Calculated properties

Formula & Case & Theory & Remark & Anisotropic ¹⁹³Ir hyperfine constant b (A∥ = a + 2b) [MHz] \\
\hline
rutile TiO$_2$ & substitutional Ir impurity at the Ti site, charge +1, spin 1, about D2h symmetry, nucleus: Ir with 6 O at 1.91 to 1.97 Å, part of the defect and with the most spin & HSE & transition-metal guests' couplings missed their lab check; the orbital term is left out, and may be large; the isotropic part lacks core polarization; in a test radical the isotropic part was over 25% off the all-electron value & 10.5 \\